## V_O near the SiO₂/Si(111) interface, 1.0 Å into the amorphous SiO2 from interface 2, at a site bonded to 2 Si
HSE06 results
remark: one site in one model; one charge is only metastable; this method missed its lab check; includes rebonding
defect level for the vertical transition from charge +1 to 0, measured from the silicon valence band edge: 1.13 eV
structural relaxation energy after vertical charging, q = +1 to q = 0: 3.27 eV
ΔQ (+1/0): 14.8 amu^½ Å

## hydrogen-terminated germanium (110) with one Ge-H bond per top-layer atom, etch step (*Ge)(*GeH)2GeF + HF(g) → (*Ge)(*GeH)GeF2 + *GeH2 (HF breaking the Ge-Ge chain bond), 1.36 nm² cell
HSE06-D3(BJ)//r2SCAN+rVV10 results
remark: r2SCAN+rVV10 missed its lab check on barriers
activation energy from the adsorbed state: 2.22 eV
ΔE‡ measured from the separated reactants: 1.81 eV
backward activation energy Ea,b: 1.25 eV

## attack of HF₂⁻ in water that splits the Si–O bond of the anionic borosilicate glass model cluster [SiF₃–OB(OH)₃]⁻, 3 further explicit waters, etchant at 1 mol/L, associative path
B3LYP-D4/C-PCM results
remark: this method missed its lab check; continuum solvation is poor at so high a charge
increase in Gibbs energy at 25 °C across the pair of points setting the barrier in ωB97M-V: 33.9 kJ mol⁻¹

## isolated slab with 8 metal-atom layers built from bulk P21/c Hf₀.₅Zr₀.₅O₂ in the (-101) orientation, Hf and Zr in alternate planes, with 3 × (O replaced by NH) on each face per 35 Å² cell
LDA on r2SCAN+rVV10 geometries results
remark: not checked against measurements
γ_surf (mean of both faces, relative to the crystal and free NH3 and H2O at 0 K): 2.84 J m⁻²
E − E_ref (ref.: bulk monoclinic P21/c with isolated NH₃ and H₂O at 0 K): 776.4 meV per cation
surface functionalization energy per O replaced by NH (from the bare film, reactant NH₃, byproduct H₂O, negative if downhill): 0.920 eV

## α-gallium nitride, vacancy–vacancy complex (V_N–V_Ga), net spin 2 μB at charge +2 and 1 μB at charge +1
HISS results
remark: such barriers missed their lab check, and real ones can be far lower
Eb (Marcus), electron capture, q = +2: 1.52 eV
activation barrier for capture of a hole at charge +1, Marcus model: 0.09 eV

## a single Ir adatom at a B step (with a triangular microfacet), with Mg in every second site of its edge, of Ir(111)
transition-state theory on PBEsol with r2SCAN+rVV10's prefactor results
remark: the same calculation in r2SCAN+rVV10 missed its lab check on barriers; the adatom is metastable, as it's lower once it enters or rearranges the surface; the added element's arrangement is assumed
step-edge diffusion hop rate per path along the lower side of the step at 25 °C: 0.69 s⁻¹
step-edge diffusion hop rate per path along the lower side of the step at 100 °C: 220 s⁻¹
step-edge diffusion hop rate per path along the lower side of the step at 250 °C: 160000 s⁻¹
step-edge diffusion hop rate per path along the lower side of the step at 400 °C: 6.1e+06 s⁻¹

## non-polar orthorhombic Hf₀.₅Zr₀.₅O₂ (space group Pbcn) co-doped with 3.12 cat.% Lu and 3.12 cat.% Ta, stress-free, one quasi-random Hf15Zr15LuTaO64 cell
r2SCAN+rVV10 results
remark: not checked against measurements
shortest cell edge in the pseudocubic setting: 4.952 angstrom
pseudocubic lattice parameter bpc, with apc ≤ bpc ≤ cpc: 5.206 angstrom
longest cell edge in the pseudocubic setting: 5.693 angstrom

## AlHCl2 adsorbed on Al-terminated γ-TiAl(110)
rev-vdW-DF2 results
nearest-neighbor distance from adsorbate Al to surface Al: 2.59 angstrom
minimum adsorbate–surface Al–Ti distance: 2.68 angstrom
minimum adsorbate–surface Cl–Al distance: 2.56 angstrom
minimum adsorbate–surface H–Al distance: 1.75 angstrom
maximum Al–Cl bond distance in the adsorbate: 2.27 angstrom
r(Al–H) within the adsorbate: 1.77 angstrom

## CH₃C(CH₂)CH₃ on the Mo/Si-terminated (110) surface of tetragonal MoSi₂
detailed balance with unit sticking on rev-vdW-DF2 results
remark: this method missed its lab check on binding energies
log10 of the rate constant for desorption in s⁻¹ at 200 °C: 6.4
log10 of the rate constant for desorption in s⁻¹ at 300 °C: 8.5
log10 of the rate constant for desorption in s⁻¹ at 400 °C: 10.0

## Si(100)-(2×1):Cl with one Cl per dimer atom, Si2H6 adsorbed, 1.18 nm² cell, gas at 10 Pa
transition-state theory on HSE06-D3(BJ)//r2SCAN+rVV10 results
remark: not checked against measurements; a lower, reacted state exists
lg θeq for molecular adsorption at 250 °C, with no reactions considered: -8.4

## C15 ScNi₂, r2SCAN structure
HSE06 + Boltzmann transport with a constant mean free path results
remark: the same calculation in r2SCAN missed its lab check
295 K ordinary Hall coeff. (low field, − for electrons, + for holes): -1.99 ×10⁻¹⁰ m³/C

## splitting of chemisorbed or physisorbed CHOH into CH* + OH* on aluminum-terminated θ-CuAl₂(001)
harmonic transition-state theory on rev-vdW-DF2 results
remark: this method missed its lab check on barriers
log10(kf/s⁻¹) at 200 °C: 10.4
log10(kf/s⁻¹) at 300 °C: 10.9
log10(kf/s⁻¹) at 400 °C: 11.3
log10 of the backward rate constant in site⁻¹ s⁻¹ at 300 °C and unit coverages: -4.4

## β-silicon nitride, vacancy–Al complex (V_N–Al_Si), in its lowest form at each charge
r²SCAN results
remark: not checked against measurements
lowest eigenvalue of the elastic dipole tensor in charge state 0 (positive for lattice expansion): -3.6 eV
median of the three elastic dipole tensor eigenvalues for the defect with charge 0 (positive when the crystal tends to expand): 0.1 eV
maximum eigenvalue of the elastic dipole tensor Pij for q = 0 (positive = expansive): 3.7 eV

## amorphous Si₄O₅N₂ network, one HCl molecule
PBE0-D3(BJ) on r2SCAN+rVV10 geometries results
remark: not checked against measurements; a learned potential made the glass; for the intact gas, which may also react with the glass; in some cells a lower path may be missing, or the top is approximate, as no saddle converged
median permeation barrier over 5 cells (highest point on the lowest-barrier path through the glass, relative to the free gas): 2.68 eV
5-cell median of the bottleneck energy on the easiest diffusion path through the glass, relative to the most stable site: 2.86 eV

## gaseous BCl3(PH3), name: trichloro(phosphine)boron
r2SCAN-D4//ωB97X-D3(BJ) results
remark: not checked against measurements; DFT may falsely share the charge between the ion's pieces
adiabatic ionization potential (cation consists of loosely bound fragments): 9.23 eV

## gas-phase ion-pair formation e⁻ + GaEt2Cl → GaEt2⁺ + Cl⁻ + e⁻
r2SCAN-D4//ωB97X-D3(BJ) results
remark: not checked against measurements
thermodynamic energy threshold E_thr at 0 K: 6.97 eV